Simulation summary

r²SCAN+rVV10 predicts that a ferroelectric Pca2_1 Hf0.5Zr0.5O2(001) film sandwiched between Mo(110) electrodes under short-circuit conditions (8 cation planes thick, ordered alloy, bcc Mo strained to fit the film, single domain, polarization counted from cubic fluorite, with Sn in place of all the outermost cations at its top interface, polarized toward the top interface) (remark: not checked against measurements; an interface reacted) has a polarisation along the film normal at mid-thickness as a proportion of its bulk value of 102 %.

r²SCAN+rVV10 predicts that a slab of Pca2_1 Hf0.5Zr0.5O2(111) in contact on both sides with the (111) surface of short-circuited iridium electrodes (6 cation planes thick, ordered alloy, fcc Ir strained to fit the film, abrupt single-domain model, polarization counted from cubic fluorite, with 1 O added for each outermost cation at its top interface, polarized toward the top interface) (remark: not checked against measurements) has a polarisation along the film normal at mid-thickness as a proportion of its bulk value of 134 %.

r²SCAN+rVV10 gives a shorted capacitor of polar (Pca21) ZrO2 (001) between Mo(110) electrodes (8 cation planes thick, bcc Mo strained to fit the film, abrupt single-domain model, polarization counted from cubic fluorite, with 1/2 F added for each outermost cation at its top interface, polarized toward the top interface) (remark: not checked against measurements) a polarisation along the film normal at mid-thickness as a proportion of its bulk value of 101 %.

r²SCAN+rVV10 gives (0001)-oriented wurtzite Zn0.67Mg0.33O between short-circuited silicon-terminated CoSi2(111) electrodes (8 cation planes thick, ordered alloy with zigzag chains of the rarer cation, fluorite-type CoSi2 strained to fit the film, single domain) (remark: not checked against measurements; an electrode reconstructed; an interface reacted; a band edge is near the Fermi level in r2SCAN+rVV10, so carriers may spill into the film) a polarisation along the film normal at mid-thickness as a proportion of its bulk value of 101 %.

r²SCAN+rVV10 predicts that (0001)-oriented wurtzite Al0.67Sc0.33N between short-circuited titanium-terminated TiN(111) electrodes (8 cation planes thick, zigzag ordering of the rarer cation, rock-salt TiN electrode strained to the film, abrupt single-domain, Nb substituted for all metal of the first electrode plane at the top interface, P oriented toward the top interface) (remark: not checked against measurements; the electrode is strained by up to 5.6%) has a polarisation along the film normal at mid-thickness as a proportion of its bulk value of 105 %.

r²SCAN+rVV10 predicts that a shorted capacitor of polar (Pca21) Hf0.5Zr0.5O2 (001) between N-ended TiN(111) electrodes (8 cation planes thick, ordered alloy, rock-salt TiN strained to fit the film, abrupt single-domain model, polarization counted from cubic fluorite, with 1 O removed for each outermost cation at its top interface, polarized toward the top interface) (remark: not checked against measurements; an electrode reconstructed) has a polarisation along the film normal at mid-thickness as a proportion of its bulk value of 82 %.

r²SCAN+rVV10 predicts that a shorted capacitor of wurtzite AlN (0001) between Ru(0001) electrodes (8 cation planes thick, hcp Ru strained to fit the film, abrupt single-domain model, with 1/3 H added for each outermost cation at its top interface, polarized away from the top interface) (remark: not checked against measurements) has a polarisation along the film normal at mid-thickness as a proportion of its bulk value of 100 %.

r²SCAN+rVV10 gives a capacitor stack at 0 V (film: wurtzite Ga0.67Sc0.33N (0001), both electrodes: Zr (0001)) (single-domain film of 8 cation layers, zigzag-chain ordering of the minority cation, hcp Zr coherently strained to the film) (remark: not checked against measurements; an interface reacted) a polarisation along the film normal at mid-thickness as a proportion of its bulk value of 103 %.